Simulation summary

crystal, space group, case, functional, work function φ [eV]
Nb6InAl, Pm-3, (211) surface, r²SCAN, 3.94
(021) orthorhombic HfTiN surface, No. 65, -, r²SCAN, 4.08